First-principles data

Within PBEsol, the (110) surface of TiVO4 (Pmma) (6.6 Å film) is found to have a surface energy σ of 1.10 J/m².
the MnNi₂Zn (100) surface (I4/mmm) (7.5-Å-thick slab) was studied in PBEsol, where its surface energy σ equals 2.19 J/m².
the Cr₄SnS₈ (001) surface (F-43m) (10.0-Å-thick slab) was studied in HSE06 (remark: doubtful: it includes the strain energy of another functional's geometry), where its surface energy σ equals 0.28 J/m².
Within PBEsol, the Mg₂RhSi (10-10) surface (P6₃/mmc) (10.8-Å-thick slab) is found to have a surface energy σ of 1.75 J/m².